Computed values

α-cristobalite SiO2(101) with 4.9 single silanols per nm², band of the torsion of CH3 bonded to C (one mode per cell) at the reacting site after the step O-H* + Mo(NtBu)2(NMe2)2 → O-Mo(NtBu)2(NMe2)* + HNMe2, 1.6 nm² cell by rev-vdW-DF2 (remark: such values missed their lab check in r2SCAN+rVV10; the product may have lower forms) => ν̃_harm 278 cm^-1
bare Ru(0001), ordered monolayer of the thiol C10H5F17S (R-SH → RS* + ½ H2, R = 1H,1H,2H,2H-perfluorodecyl), 2.65 molecules per nm², 1 per cell by BEEF-vdW on rev-vdW-DF2 geometries (remark: not checked against measurements) => reaction energy per molecule relative to the uncoated surface and gas-phase molecules (negative = favorable) -2.65 eV, work function Φ of the uncoated substrate 5.24 eV
Ta(CO)2(ads) on TaSi2(10-12) with Si termination by r2SCAN+rVV10//rev-vdW-DF2 (remark: the same calculation in rev-vdW-DF2 missed its lab check) => E_f (vs. Ta(s), CH4(g), H2O(g), H2(g)) 3.25 eV
WO3 (space group P21/c), Ru on W's site by hybrid DFT (HSE06) (remark: less sure for a partly filled d or f shell; the host's gap is unsure) => (0/-1) CTL above the VBM 1.34 eV, (0/-1) CTL below the CBM 1.77 eV, (-1/-2) CTL above the VBM 2.02 eV, (-1/-2) CTL below the CBM 1.09 eV
Si(OSiH3)F2-OSiH3 + 2 HF reaction (aqueous, Si-O cleavage, SiO2 cluster model), 3 additional explicit water molecules, 1 M preassociated etchant, associative pathway by ωB97M-V/C-PCM//B3LYP-D4 (remark: this method missed its lab check; in ωB97M-V/SMD it lies below a neighboring minimum, so is no barrier from that side) => Gibbs free energy of TS2 (2 H transfers) relative to the separated reactants at 25 °C 49.8 kJ/mol
initially bare anatase TiO2(101), after adsorbing 0.9 HCl per nm², 1.16 nm² cell by r2SCAN+rVV10 => Q_Bader (mean, before modification) of surface O that ends up bonded to 1 added H -1.04 e, average Bader charge on surface O atoms with 1 added H, after surface modification -1.24 e, pre-modification average O–Ti back-bond distance (bonds that remain unbroken) at surface O sites that bind 1 added H 1.829 Å, ⟨d(O–Ti)⟩ of the intact back bonds after modification for surface O bonded to 1 of the added H atoms 2.012 Å
V_O defect in the interface region of a-Al2O3 on a-InGaZnO4, 0.6 Å into the amorphous Al2O3 from interface 1, total charge 0, reaction: the O vacancy + H2 → 2 H on its cations by r2SCAN + transition-state theory with a kT/h prefactor (remark: one path at one site in one model; may include a change elsewhere in the stack; its electrons have left the vacancy; not checked against measurements) => log10 of the backward rate constant in s⁻¹, including ZPE correction, at 125 °C 2.2, log10 of the backward rate constant in s⁻¹, including ZPE correction, at 400 °C 6.8
a-InGaZnO4 (low density, 5.53 g/cc), O atom (of a hydroxyl; neighbours Zn at 1.94 Å (which has 4 O), Ga at 2.02 Å (5 O); H at 0.964 Å; 0.96 Å from the defect) at interstitial H (charge -1; as a hydroxyl; nearest metals Zn at 2.4 Å, Zn at 2.4 Å, Ga at 2.5 Å, In at 2.9 Å and Ga at 2.9 Å) by DFT (r2SCAN) (remark: not checked against measurements; a learned potential made the glass; metals trap two of the electrons, and in HSE06 such forms are almost never as stable as charge +1; includes a lasting rearrangement of the glass; without the cell's charged background, about 0.2 eV higher per unit of positive charge; with the core hole its sign may differ) => initial-state O 1s core-level shift (CLS) from the mean O binding energy in the defect-free film 0.52 eV, ΔEB(O 1s, initial state) with respect to the same site in the defect-free cell 0.77 eV